DFT results

With HSE06, we obtain for an As_Si-N_C pair in 4H-silicon carbide (4H polytype, charge +1, spin 1/2, on the hexagonal site of C and the quasi-cubic site of Si, about Cs symmetry, nucleus: C with 3 Si at 1.88 to 1.90 Å and 1 As at 1.92 Å, 1.92 Å from the atom with the most spin) a smallest-magnitude principal component of the carbon-13 HFC tensor of 5.45 MHz, a ¹³C hyperfine tensor eigenvalue with the second-largest absolute value of 5.63 MHz, a largest-magnitude principal value of the ¹³C hyperfine tensor of 23.6 MHz and a core spin-polarisation contribution to the ¹³C Fermi contact term of -5.38 MHz.